Simulation summary

ordered Mg$_{0.25}$Hg$_{0.75}$S in #215, (100)-oriented surface | r2SCAN+rVV10 | IP: 6.1 eV
Sr$_4$Al$_6$O$_{12}$Se in #217, (110)-oriented surface | r²SCAN | IP: 3.8 eV
Ba$_5$Sb$_2$O$_2$ in #123, (102)-oriented surface | r²SCAN | IP: 1.9 eV
SrIF in #129, (001)-oriented surface | r2SCAN+rVV10 | IP: 7.0 eV
delafossite AgScO$_2$, (01-12)-oriented surface | r²SCAN | IP: 5.4 eV
KCu2NbS4 in Ama2, (010) surface | r²SCAN | IP: 4.8 eV
BiTeSe in C2/m, (20-1) surface | r2SCAN+rVV10 | IP: 5.1 eV
Ba$_2$CuIrO$_6$ in #87, (101)-oriented surface | r²SCAN | IP: 4.3 eV
calcite-type CdCO$_3$, (10-14)-oriented surface | r2SCAN+rVV10 | IP: 6.5 eV
K$_2$GeTe$_4$ in #14, (100)-oriented surface | r2SCAN+rVV10 | IP: 4.7 eV
Ho$_2$TeS$_2$ in #164, (0001)-oriented surface | r²SCAN (remark: 4f levels left out) | IP: 6.2 eV
CdIn$_2$Ga$_2$P$_4$Se in #160, (11-20)-oriented surface | r2SCAN+rVV10 | IP: 5.5 eV